DFT-LDA predicts that a bilayer of PtSSe (Se-Pt-S from the bottom) on PtS2 in AbC BcA stacking (sites lettered from the bottom, anions in capitals, strained to a common lattice) (remark: not checked against measurements) has a ΔE_stack vs. AbC AbC of 65.75 meV per unit cell, a vertical distance between the nearest atomic planes of adjacent layers of 2.944 angstrom, an electrostatic potential jump from the vacuum below to the vacuum above of -500.1 mV, an ω_shear (rigid layers) of 13.6 1/cm and an interlayer breathing mode frequency in the rigid-layer approximation of 30.4 1/cm.
optB86b-vdW predicts that a parallel bilayer of CaI2 in AbC BcA stacking (sites lettered from the bottom, anions in capitals) (remark: not checked against measurements; sensitive to the choice of valence shells) has a ΔE_stack vs. AbC AbC of 5.13 meV per unit cell and a vertical distance between the nearest atomic planes of adjacent layers of 3.449 angstrom.